LDA run on zincblende hafnium monocarbide in F-43m, no. 216 finished: calculated band gap = 0.21 eV
vdW-DF-cx run on MnHfO2Br2 in Cmm2, no. 35 finished: atomic volume = 20.2 Å³ per atom